With r2SCAN, we obtain for an In atom (bonded to 6 O; 3.93 Å from the defect) at interstitial H (charge -1; as H on metal; nearest metals Zn at 1.7 Å, In at 1.8 Å, Zn at 2.5 Å, In at 2.8 Å and Zn at 3.3 Å) in amorphous InZnO_x (In/Zn = 1/1) (remark: not checked against measurements; a learned potential made the glass; usually not the lowest form at this charge; without the cell's charged background, about 0.2 eV higher per unit of positive charge; with the core hole its sign may differ) an initial-state In 1s core-level binding energy shift relative to the In average in the defect-free film of -0.29 eV and a defect-induced initial-state shift in the In 1s binding energy of the same atom of 0.05 eV.

With RPBE + transition-state theory with a kT/h prefactor, we obtain for oxygen vacancy near the a-SiO2/a-InGaZnO4 interface (5.9 Å into the amorphous SiO2 from interface 2, total charge 0, reaction: Si-Si + H2 → Si-H + H-Si) (remark: one path at one site in one model; may include a change elsewhere in the stack; not checked against measurements) a log10(k_forward [s⁻¹]), ZPE included, at 125 °C of -21.0, a log10(k_forward [s⁻¹]), ZPE included, at 400 °C of -6.9, a log10(k_reverse [s⁻¹]) at 125 °C, incl. ZPE of -8.5 and a log10(k_reverse [s⁻¹]) at 400 °C, incl. ZPE of 0.5.

Calculations on NMe3 adsorbed on bare Ge(100), with buckled dimers (p(2×2)) (coverage 0.78 per nm², intact) with ωB97M-V//r²SCAN+rVV10 (remark: the same calculation in r2SCAN+rVV10 missed its lab check) yield a binding energy to the surface (negative if bound) of -1.68 eV.

With r²SCAN on PBEsol geometries, we obtain for vacancies created by randomly removing Si atoms in ZrSi2 in Cmcm, no. 63 (5.9 per 100 lattice sites, or 9% of the Si sites) an approximate Zr share of the projected DOS at the Fermi level of 75 % and an approximate Si share of the projected DOS at the Fermi level of 25 %.

Calculations on an O atom (bonded to 3 Zr at 2.03 to 2.12 Å; 5.6 Å into the amorphous Hf0.5Zr0.5O2 from the interface) in a stack of amorphous Hf0.5Zr0.5O2 on an amorphous SiO2 substrate with r²SCAN ΔSCF on HSE06 geometries (remark: atoms' shifts narrowly missed their lab check; one small model of the interface) yield an O 1s CLS vs. mean BE inside a-Hf0.5Zr0.5O2 of -0.39 eV.

With r2SCAN, we obtain for an O atom (bonded to 1 In, 1 Ga and 1 Zn; 3.38 Å from the defect) at interstitial H (charge -1; as a hydroxyl; nearest metals Ga at 2.5 Å, Ga at 2.5 Å, Zn at 2.6 Å, Zn at 3.0 Å and In at 3.3 Å) in amorphous InGaZnO4 (remark: not checked against measurements; a learned potential made the glass; it may ionize in a larger cell; metals trap two of the electrons, and in HSE06 such forms are almost never as stable as charge +1; includes a lasting rearrangement of the glass; without the cell's charged background, about 0.2 eV higher per unit of positive charge; with the core hole its sign may differ) an initial-state O 1s core-level binding energy shift relative to the O average in the defect-free film of -0.32 eV and a defect-induced initial-state shift in the O 1s binding energy of the same atom of -0.47 eV.

With HSE06 ΔSCF on r²SCAN geometries, we obtain for a Te atom occupying an O lattice site (Te_O) in beta-Ga2O3 in C2/m, no. 12 (charge 0, on the O site with 3 Ga at 1.84 to 1.94 Å, atom: Ga with 3 O at 1.82 to 1.85 Å and 1 Te at 2.43 Å, 2.4 Å from the defect) (remark: such values missed their lab check, which had only other elements) a Ga 2p core-level shift relative to the same site in the perfect crystal of 0.14 eV and a Ga 2p core-level shift with respect to the site-averaged pristine bulk value of 0.18 eV.

With LAK on r²SCAN geometries, we obtain for an O atom (bonded to 1 In, 1 Ga and 1 Zn at 1.84 to 2.12 Å) in amorphous In-Ga-Zn oxide (In:Ga:Zn = 1:1:2) (defect-free, quenched sample 3) (remark: such values missed their lab check; a learned potential made the glass) a ¹⁷O QCC (C_Q) of 3.43 MHz.

With r²SCAN+rVV10, we obtain for the reaction O-H* + HfCp2Me2 → O-Hf(C5H5)Me2* + CpH (HfCp2Me2 = bis(cyclopentadienyl)dimethylhafnium) at a full inhibitor layer of butanethiol (bound by BuSH + OH* → C4H9S* + H2O; 3.3 per nm²) on a-HfO2 with an OH site density of 6.7 sites/nm² (1.19 nm² cell) (remark: a surface atom is drawn up, over an unknown barrier; an unconfirmed saddle; one patch of a glass that a learned potential made) a transition-state Bader charge of the reacting O atom of -1.28 e, a transition-state Bader charge of the reacting H atom of 0.41 e, a transition-state Bader charge of the reacting Hf atom of 2.28 e and a transition-state Bader charge of the reacting C atom of -0.21 e.

Calculations on a freestanding ZrO2 membrane with (010) faces and 6 cation layers, derived from the polar oIII polymorph (Pca2_1) (polar axis c, with 1 NH3 taken up on each face per 27 Å² cell) with r²SCAN on r²SCAN+rVV10 geometries (remark: not checked against measurements) yield a surface energy γ (mean of both faces, relative to the crystal and free NH3 at 0 K) of 1.01 J/m^2, an E_form from bulk monoclinic P21/c and free molecular NH3 at 0 K of 332.5 meV per cation, a parent-crystal ΔE vs. bulk monoclinic (P21/c) of 50.0 meV per cation and an adsorption energy per NH3 relative to the bare film (negative if favorable) of -1.421 eV.

With LAK + defect scattering theory, we obtain for Rh on a lattice site (Rh_Nb) in Nb in Im-3m, no. 229 a residual resistivity per atomic percent in the dilute limit of 2.06 μΩ cm per at.%.

With transition-state theory on CCSD(T)//PBE0-D3(BJ), we obtain for the gas-phase reaction PH2(iBu) → PH3 + Me2C=CH2 (remark: not checked against measurements) a log10 of the high-pressure-limit rate constant in s⁻¹ at 200 °C of -18.2, a log10 of the high-pressure-limit rate constant in s⁻¹ at 300 °C of -12.6 and a log10 of the high-pressure-limit rate constant in s⁻¹ at 400 °C of -8.7.